Y4NiPd3 [Pm, No. 6] was studied in DFT (r2SCAN), where its average Y Bader charge equals 1.60 e, its average Ni Bader charge equals -1.44 e and its average Pd Bader charge equals -1.66 e.